Computed values

Within r²SCAN ΔSCF on r²SCAN+rVV10 geometries, a surface Al atom (bonded to 3 N, and to O of the adsorbate; level with the adsorbate-free surface's top heavy atom; Al-N 1.78 to 1.87 Å, Al-adsorbate O 1.97 Å) beside intact adsorbed CoCp(CO)2 on bare AlN (101̄0) substrate (coverage = 1.08/nm2) (remark: its lab check passed, but had no case like this) is found to have an Al 2p3/2 binding energy shift relative to the substrate peak of 0.57 eV, an Al 2p3/2 XPS shift due to initial-state effects, measured from the substrate's own peak of 0.42 eV and a relaxation contribution to the Al 2p3/2 chemical shift with respect to the substrate peak of 0.15 eV.

Within r²SCAN ΔSCF on r²SCAN+rVV10 geometries, a surface Al atom (bonded to 2 F and 3 O, and to C of the adsorbate; 0.8 Å below the adsorbate-free surface's top heavy atom) beside reacted CH2 (turned into CH2F (with F from the slab, on Al)) on fluorine-terminated alpha-Al₂O₃(0001) with 15.3 bridging fluorine atoms per square nanometer (coverage = 0.73/nm2) (remark: its lab check passed, but had no case like this; other products may be lower) is found to have an Al 2p3/2 binding energy shift relative to the substrate peak of -0.13 eV, an Al 2p3/2 XPS shift due to initial-state effects, measured from the substrate's own peak of -0.25 eV and a relaxation contribution to the Al 2p3/2 chemical shift with respect to the substrate peak of 0.12 eV.